Calculated properties

compound	symmetry	case	method	remark	result
ZnNaSb	P4/nmm	-	r2SCAN+D4	-	density of states within about 0.4 eV of the Fermi level 0.103 states/eV per atom
Ir2Fe3Cr3	P-6m2	Mn_Fe defect, 1 of 9 replaced	LDA	doubtful	density of states within about 0.4 eV of the Fermi level 1.034 states/eV per atom
FeB-type TiSi	Pnma	Ta_Ti defect, 12.5% Ta-doped	PBEsol	-	density of states within about 0.4 eV of the Fermi level 0.420 states/eV per atom
Mo5W3N8	Pm	neutral W_Mo defect (site 2 of 5), simulation box of 32 atoms	r2SCAN	-	density of states within about 0.4 eV of the Fermi level 0.368 states/eV per atom
WTaSe2Te2	P3m1	-	LDA	doubtful: the average over energy may be far from the value at the Fermi level itself, and can even change the other way	density of states within about 0.4 eV of the Fermi level 0.420 states/eV per atom
CdO	Fm-3m	-	LAK	-	density of states within about 0.4 eV of the Fermi level 0.124 states/eV per atom
CuBr2	C2/m	Al_Cu defect, 16.7% Al-doped, under -0.8% (001) epitaxial strain	PBE+D3(BJ)	doubtful: the average over energy may be far from the value at the Fermi level itself, and can even change the other way	density of states within about 0.4 eV of the Fermi level 0.614 states/eV per atom
Si3GeSn2	P3m1	neutral Sn_Ge defect, simulation box of 24 atoms	PBEsol	-	density of states within about 0.4 eV of the Fermi level 0.112 states/eV per atom
vaesite (NiS2)	-	Cl_S defect, 1 of 16 replaced	r2SCAN	-	density of states within about 0.4 eV of the Fermi level 0.673 states/eV per atom
CrTiCN	R3m	W substituting for Ti, under +2% of biaxial strain in the (0001) plane, 14.3% W	PBEsol	not the ground state	density of states within about 0.4 eV of the Fermi level 0.573 states/eV per atom; spin polarisation near the Fermi level 36.40 %; net spin moment of the cell 12.76 μB; largest spin moment on one atom 1.895 μB
NbTiPb2O6	P4/mmm	F_O defect (next to 1 Nb and 1 Ti), 1 of 18 replaced	PBEsol	-	density of states within about 0.4 eV of the Fermi level 0.322 states/eV per atom
TiPtSe3Te	-	As substituting for Te in a sheet, 12.5% As	PBE	-	density of states within about 0.4 eV of the Fermi level 0.244 states/eV per atom
CSi3	P-4m2	-	PBE	-	density of states within about 0.4 eV of the Fermi level 0.125 states/eV per atom
Ag3Ta	I4/mmm	-	LDA	-	density of states within about 0.4 eV of the Fermi level 0.483 states/eV per atom
CsCl-type ZnMn	-	Al_Zn defect, 1 of 16 replaced	PBE	-	density of states within about 0.4 eV of the Fermi level 0.663 states/eV per atom; net spin moment of the cell 0.000 μB; largest spin moment on one atom 3.328 μB
C15 Ir2Y	Fd-3m	-	r2SCAN	-	density of states within about 0.4 eV of the Fermi level 0.724 states/eV per atom
1T-PtSe2	P-3m1	Cl_Se defect, biaxial ε∥ = -1.5% on (0001), doping level 1/18	PBE+D3(BJ)	-	density of states within about 0.4 eV of the Fermi level 0.301 states/eV per atom
B2 HgLi	-	neutral V_Li defect, simulation box of 32 atoms	SCAN	-	density of states within about 0.4 eV of the Fermi level 0.302 states/eV per atom
ZrHfN2	P-3m1	neutral V_Hf defect, simulation box of 32 atoms	vdW-DF-C09	-	density of states within about 0.4 eV of the Fermi level 0.268 states/eV per atom
Ti8Si7Ge	P2/m	neutral V_Ti defect (site 2 of 4), simulation box of 32 atoms	LDA	-	density of states within about 0.4 eV of the Fermi level 0.643 states/eV per atom
L11 CuNi	R-3m	-	r2SCAN	-	density of states within about 0.4 eV of the Fermi level 1.055 states/eV per atom
Hf2P3I3	Pm	Se_I defect (next to 4 Hf), 16.7% Se-doped	rev-vdW-DF2	-	density of states within about 0.4 eV of the Fermi level 0.237 states/eV per atom
V4NbSi3	I4/mcm	-	PBEsol	-	density of states within about 0.4 eV of the Fermi level 0.745 states/eV per atom
PdTeSe	P3m1	neutral V_Te defect, simulation box of 27 atoms	r2SCAN	-	density of states within about 0.4 eV of the Fermi level 0.461 states/eV per atom
Al4NAs2Sb	Pmm2	Si_As defect (site 1 of 2), 1 of 8 replaced	LDA	-	density of states within about 0.4 eV of the Fermi level 0.122 states/eV per atom
C54 TiSi2	-	Sb_Si defect, 25% Sb-doped, under +2.4% (001) epitaxial strain	r2SCAN	-	density of states within about 0.4 eV of the Fermi level 0.357 states/eV per atom
TaNbSe2Te2	P-6m2	Bi substituting for Se, 1 in 8	PBE	doubtful	density of states within about 0.4 eV of the Fermi level 0.817 states/eV per atom
Hf2TiN3	Immm	-	r2SCAN	-	density of states within about 0.4 eV of the Fermi level 0.361 states/eV per atom
Co2Ta	R-3m	with +1% equibiaxial strain applied parallel to (111)	r2SCAN	-	density of states within about 0.4 eV of the Fermi level 0.996 states/eV per atom; spin polarisation near the Fermi level 4.02 %; largest spin moment on one atom 1.510 μB
Al3Cu2	P-3m1	-	AM05	-	density of states within about 0.4 eV of the Fermi level 0.286 states/eV per atom
Ni9PtFe2	P4/mmm	-	PBEsol	-	density of states within about 0.4 eV of the Fermi level 1.073 states/eV per atom; spin polarisation near the Fermi level -50.63 %; largest spin moment on one atom 2.805 μB
NiPtIr2Si4	Pm	-	vdW-DF-C09	-	density of states within about 0.4 eV of the Fermi level 0.213 states/eV per atom